Simulation summary

According to DD-r²SCANH, a neutral Ag vacancy in Rb2AgCoCl6 in Fm-3m (40-atom cell) (remark: doubtful) has a M$_{tot}$ per cell of 11 μB.
According to N12, neutral selenium on the sulfur site in tetragonal ordered Li$_{2}$S$_{0.5}$Se$_{0.5}$ in P4/mmm, No. 123 (vs. pure elements, 48 atoms/cell) has a defect formation enthalpy ΔH$_{f}$ of 0.3 eV.
According to r2SCAN, a thin (111)-oriented layer of potassium hexachlorotechnetate (~11 Å thick, outermost K replaced by Cs) has a WF of 4.8 eV.
At the LDA level, barium replacing potassium in rhombohedral KBOC in R3m, No. 160 (substitution level 1/9) shows a M$_{tot}$ per cell of 0.999 μB and a max. atomic spin moment m$_{s}$ of 0.174 μB.